Calculated properties

According to HSE06 on r2SCAN+rVV10 geometries, an antipolar Pbca ZrO2 (100) slab in vacuum (6 cation layers) (indexed on a 10.1 × 5.3 × 5.1 Å cell, with 2 HCl taken up on each face per 27 Å² cell) (remark: this method missed its lab check; sensitive to the arrangement of H; the k-mesh can miss a band edge) has an ionisation energy I from bulk Ev (mean of top and bottom faces) of 9.66 eV.
According to one-shot HSE06 on r2SCAN+rVV10 orbitals and geometries, a freestanding HfO2 membrane with (111) faces and 2 cation layers, derived from the polar oIII polymorph (Pca2_1) (polar axis c, with 4 H2O taken up on each face per 45 Å² cell) (remark: this method missed its lab check; some molecules are loosely bound and turn easily; sensitive to the arrangement of H; the k-mesh can miss a band edge) has an IP (bulk VBM, P⁺ surface) of 6.41 eV and an ionization energy from the bulk VBM at the negative polar surface of 6.80 eV.
According to one-shot HSE06 on r2SCAN+rVV10 orbitals and geometries, an unsupported 4-cation-layer Hf0.5Zr0.5O2 (001) slab cleaved from the monoclinic P21/c phase (Hf and Zr in alternate planes, with 2 × (O replaced by 2 F) on each face per 27 Å² cell) (remark: this method missed its lab check; the k-mesh can miss a band edge) has an IE from the bulk valence band edge (higher-E_vac face) of 10.21 eV and a bulk-based ionization potential (IP) of the surface with lower E_vac of 10.16 eV.